First-principles data

- GaAs (gallium(III) arsenide), interstitial carbon (C_i), charge 0, spin 1, about Cs symmetry, nucleus: As with 4 Ga at 2.42 to 2.46 Å, 4.91 Å from the atom with the most spin, mean of 2 alike: DFT-HSE06 (remark: the isotropic part lacks core polarization; in a test radical the isotropic part was over 25% off the all-electron value) ⁷⁵As isotropic hyperfine coupling constant a_iso 30.9 MHz, ⁷⁵As anisotropic hyperfine constant b (A∥ = a + 2b) 4.52 MHz